DFT results

r2SCAN+rVV10 predicts that Fm-3m Al(111) on Fm-3m CaO(100) has a shortest interfacial contact distance of 1.98 Å and a dipole-induced potential shift at the interface of 3.14 eV. r2SCAN+rVV10 with HSE06 band edges gives P-3m1 MgI2(0001) covered by P42/mnm MoO2(100), lattice match 2 (remark: this method failed a lab check: a barrier's change between two metals on one substrate) a ΦBn of 2.92 eV and a ΦBp of 1.21 eV. r2SCAN+rVV10 gives a film of P63/mmc Pt2B(10-10) on Pnnm NiSb2(010) an interfacial work of separation of 1.83 J/m^2, a shortest interfacial contact distance of 2.54 Å and a Φ(Pt2B) − Φ(NiSb2) of 0.788 eV. r2SCAN+rVV10 predicts that a film of Fm-3m NaBr(100) on Fm-3m LaP(100) has an interfacial work of separation of 0.800 J/m^2, a shortest interfacial contact distance of 2.96 Å and a dipole-induced potential shift at the interface of -0.366 eV. r2SCAN+rVV10 predicts that the Hf-terminated SrHfO3(010)/Zn(0001) interface (remark: this method failed a lab check: a work of adhesion's change between two substrates) has an interfacial work of separation of 0.810 J/m^2, a work of adhesion Wad (at most 2γ_metal) of 0.811 J/m^2 and a wetting angle θ of 66.1 °. r2SCAN predicts that TaNbN2 (P-6m2, no. 187) has an average volume per atom of 10.8 A^3/atom. r2SCAN+rVV10 with HSE06 band edges gives P-4m2 AlInP2(100) [zincblende (110)] covered by R-3c Al2O3(0001) a valence-band offset (Al2O3 minus AlInP2) of -2.15 eV and a conduction-band offset (Al2O3 minus AlInP2) of 3.86 eV. r2SCAN+rVV10 gives a film of P63/mmc TaS2(0001) on Fm-3m VN(100) an interfacial work of separation of 1.43 J/m^2, a shortest interfacial contact distance of 2.52 Å and a Φ(TaS2) − Φ(VN) of 2.39 eV.